DFT results

isolated iridium adatom on the (100) surface of copper subjected to 1.5% tensile biaxial strain by RPBE (remark: not checked against measurements) => hopping diffusion barrier in the easiest direction 1.133 eV, barrier for exchange with a surface atom 0.443 eV
single Co adatom on 1 ML pseudomorphic Rh/Ru(0001) by r2SCAN+rVV10 (remark: not checked against measurements; the added element's arrangement is assumed) => hopping diffusion barrier in the easiest direction 0.121 eV